First-principles data

According to ωB97X-D3(BJ), gaseous GeH(OH)3⁺ (doublet, cation of: trihydroxygermane) has a largest O-Ge-O angle of 109 degrees.